DFT results

compound, symmetry, functional, atomic volume [Å³/atom]
MgScAuPt, P4mm, PET-MAD-S 1.6 (machine-learned potential), 17.8